DFT results

LDA run on (100)-oriented triclinic AgBeGaS₃ surface (P1̄), 9.7 Å film finished: ⟨dNN⟩ = 2.154 Å, slab thickness d between the centres of the outermost atoms = 8.547 Å, closest atom–atom distance = 1.979 Å